First-principles data

RaCr5Se8 (space group C2/m) was studied in DFT-r2SCAN, where its average Bader volume of Ra equals 31.0 Å^3, its average Bader volume of Cr equals 10.9 Å^3 and its average Bader volume of Se equals 27.7 Å^3.
Sc2RhSi2 (space group C2/m) was studied in DFT-r2SCAN, where its average Bader volume of Sc equals 11.4 Å^3, its average Bader volume of Rh equals 21.2 Å^3 and its average Bader volume of Si equals 20.5 Å^3.
Cu3Mn(SeO3)4 (space group P-1) was studied in r²SCAN+U, where its average Bader volume of Cu equals 9.8 Å^3, its average Bader volume of Mn equals 10.2 Å^3, its average Bader volume of Se equals 12.5 Å^3 and its average Bader volume of O equals 12.3 Å^3.
Within r²SCAN+U, Rb3SrCe2O6 (space group C2/m) is found to have an average Bader volume of Rb of 24.6 Å^3, an average Bader volume of Sr of 17.2 Å^3, an average Bader volume of Ce of 17.3 Å^3 and an average Bader volume of O of 16.7 Å^3.
Within DFT-r2SCAN, Pd15PtCu4 (space group P4/mmm) is found to have an average Bader volume of Pd of 15.0 Å^3, an average Bader volume of Pt of 16.7 Å^3 and an average Bader volume of Cu of 11.2 Å^3.
Within r²SCAN+U, MgMo2O2(PO4)2 (space group P1) is found to have an average Bader volume of Mg of 5.2 Å^3, an average Bader volume of Mo of 11.0 Å^3, an average Bader volume of P of 2.8 Å^3 and an average Bader volume of O of 15.4 Å^3.
Within DFT-r2SCAN, K6PtF12 (space group R-3) is found to have an average Bader volume of K of 19.6 Å^3, an average Bader volume of Pt of 12.5 Å^3 and an average Bader volume of F of 17.1 Å^3.
Tl3AtF2 (space group P21/m) was studied in r²SCAN+rVV10, where its average Bader volume of Tl equals 29.4 Å^3, its average Bader volume of At equals 48.9 Å^3 and its average Bader volume of F equals 14.7 Å^3.
Within r²SCAN+rVV10, Cs2BaPbBr6 (space group P21/c) is found to have an average Bader volume of Cs of 40.4 Å^3, an average Bader volume of Ba of 27.9 Å^3, an average Bader volume of Pb of 24.9 Å^3 and an average Bader volume of Br of 44.9 Å^3.
GdVF6 (space group Fm-3m) was studied in r²SCAN+U, where its average Bader volume of Gd equals 15.0 Å^3, its average Bader volume of V equals 7.8 Å^3 and its average Bader volume of F equals 16.9 Å^3.
Within r²SCAN+rVV10, Cs3Ac3USe8 (space group R-3m) is found to have an average Bader volume of Cs of 39.8 Å^3, an average Bader volume of Ac of 26.5 Å^3, an average Bader volume of U of 21.4 Å^3 and an average Bader volume of Se of 42.0 Å^3.
Within DFT-r2SCAN, Sr8In2Al (space group Immm) is found to have an average Bader volume of Sr of 27.1 Å^3, an average Bader volume of In of 73.6 Å^3 and an average Bader volume of Al of 73.9 Å^3.
Within r²SCAN+rVV10, BaIrGa (space group P4/nmm) is found to have an average Bader volume of Ba of 31.9 Å^3, an average Bader volume of Ir of 22.6 Å^3 and an average Bader volume of Ga of 23.9 Å^3.
FrRb2Au3P2 (space group R-3m) was studied in r²SCAN+rVV10, where its average Bader volume of Fr equals 40.9 Å^3, its average Bader volume of Rb equals 26.7 Å^3, its average Bader volume of Au equals 27.0 Å^3 and its average Bader volume of P equals 29.2 Å^3.
x-dicalcium silicate was studied in DFT-r2SCAN, where its average Bader volume of Ca equals 12.4 Å^3, its average Bader volume of Si equals 2.8 Å^3 and its average Bader volume of O equals 17.7 Å^3.
Within DFT-r2SCAN, NbVB3 (space group Cmcm) is found to have an average Bader volume of Nb of 10.9 Å^3, an average Bader volume of V of 9.3 Å^3 and an average Bader volume of B of 8.5 Å^3.
TlSrGeCl5 (space group C2/c) was studied in r²SCAN+rVV10, where its average Bader volume of Tl equals 32.8 Å^3, its average Bader volume of Sr equals 19.2 Å^3, its average Bader volume of Ge equals 19.1 Å^3 and its average Bader volume of Cl equals 33.3 Å^3.
Within r²SCAN+rVV10, AgAuBr4 (space group C2/c) is found to have an average Bader volume of Ag of 20.5 Å^3, an average Bader volume of Au of 20.8 Å^3 and an average Bader volume of Br of 31.2 Å^3.
Cu5Se2S2 (space group Cm) was studied in DFT-r2SCAN, where its average Bader volume of Cu equals 12.6 Å^3, its average Bader volume of Se equals 23.7 Å^3 and its average Bader volume of S equals 20.8 Å^3.
Within r²SCAN+rVV10, C10H11N3O2 (space group P-1) is found to have an average Bader volume of C of 10.3 Å^3, an average Bader volume of H of 6.2 Å^3, an average Bader volume of O of 14.7 Å^3 and an average Bader volume of N of 11.1 Å^3.
Within r²SCAN+rVV10, C11H10Cl2CuIN2S2 (space group P-1) is found to have an average Bader volume of N of 13.1 Å^3, an average Bader volume of H of 6.6 Å^3, an average Bader volume of Cu of 14.1 Å^3, an average Bader volume of C of 10.2 Å^3, an average Bader volume of S of 24.4 Å^3 and an average Bader volume of I of 48.7 Å^3.
Within DFT-r2SCAN, GdLuS3 (space group Cmcm) is found to have an average Bader volume of Gd of 16.7 Å^3, an average Bader volume of Lu of 13.5 Å^3 and an average Bader volume of S of 27.1 Å^3.
SrP5 (space group P21/m) was studied in DFT-r2SCAN, where its average Bader volume of Sr equals 19.0 Å^3 and its average Bader volume of P equals 23.4 Å^3.
Within DFT-r2SCAN, V5Mo3 (space group Cmmm) is found to have an average Bader volume of V of 11.9 Å^3 and an average Bader volume of Mo of 17.7 Å^3.